Li2Ca2AsP (P-4m2) / DFT (PBEsol) (remark: doubtful) / directionally averaged hole effective mass (harmonic mean) 1.972 mₑ
Ba₂CuLiO₄ (P4/mmm, #123) / DFT (r2SCAN) (remark: doubtful) / directionally averaged hole effective mass (harmonic mean) 1.170 mₑ
RbAuS2 (P4/mbm) / mTASK (remark: doubtful) / directionally averaged hole effective mass (harmonic mean) 1.132 mₑ
AlGa₂PSb₂ (I4̄m2, #119) / DFT (r2SCAN) / directionally averaged hole effective mass (harmonic mean) 0.151 mₑ